First-principles data

Within DFT-r2SCAN, the (110) surface of CoPd2 (Immm) (10.9 Å film) is found to have a magnetic moment of 0.92 μB/atom. TiV₂Ir (F4̄3m, no. 216) was studied in r²SCAN+D3(BJ)-ATM+SOC (remark: doubtful: it includes the strain energy of another functional's geometry), where its E_f equals -0.55 eV atom⁻¹.